formula  space group  system  theory  theoretical lowest direct band-gap energy E_dir [eV]
Li2CdSiS2Se2  Cc  +1.5% biaxial strain in the (001) plane  LDA  1.619